Calculated properties

1. Al4Te2SeS (space group R3m): rVV10 hole effective mass (harmonic mean over directions) 0.351 m_e, G_VRH 16.78 GPa, E_Hill 42.33 GPa, C11 79.90 GPa, C12 22.38 GPa
2. C22H12N2O2S (space group P-1), under 4 GPa: rev-vdW-DF2 hole effective mass (harmonic mean over directions) 2.821 m_e
3. C6H16CoN10O8 (space group P-1), +1.2% biaxial strain in the (001) plane: r2SCAN+rVV10 calculated band gap 1.9 eV
4. Ta3NbW2C3 (space group P3m1), P3m1-type order, 25% pairs of dissimilar atoms: PET-OMAD-S (machine-learned potential) volume 13 A^3/atom
5. La2O3 (lanthanum(III) oxide) (space group Pnma): DD-RSH-CAM calculated smallest valence-to-conduction band gap at the same k-point 4.936 eV; vs observed: La2O3 (C-form, Ia-3): optical gap 5.6 eV (film, onset of strong absorption, UV absorption edge)
6. Mg3Zn4Si2 (space group P-62m): HSE formation energy per atom 0.0 eV/atom
7. H4CrNBr3 (space group P63): GGA-PBEsol magnetization M 0.4 μB per atom
8. Pb4Cd2Se5Te (space group P-3m1): vdW-DF3-opt2 formation energy per atom -0.5 eV/atom